First-principles data

amorphous InGaZnO4 with a low mass density of 5.53 g cm⁻³, Ga atom (with a share of the trapped electrons; neighbours O at 1.81, 1.85 and 1.89 Å; nearest metal Zn at 2.59 Å; 1.56 Å from the defect) at an O vacancy (charge 0; the missing O was bonded to 1 In, 1 Ga and 1 Zn; nearest metals Ga at 1.6 Å, In at 1.8 Å, Zn at 1.9 Å, Zn at 3.1 Å and Zn at 3.1 Å) | HSE06 on r²SCAN geometries (remark: such values missed their lab check; a learned potential made the glass; includes a lasting rearrangement of the glass; the sign means little, as η is near 1) | quadrupole coupling C_Q of ⁷¹Ga -15.0 MHz | field-gradient asymmetry η 0.88